First-principles data

| Compound | Space group | System | observed | Functional | Remark | Static dielectric constant |
|---|---|---|---|---|---|---|
| InScO3 | No. 156 | lattice fixed to that of LuScO3 | - | GGA-PBEsol | - | 29.4 |
| wurtzite ZnTe | - | - | ZnTe (phase not stated): static permittivity = 10.1 (low frequency) | GGA-PBE | doubtful | 11.6 |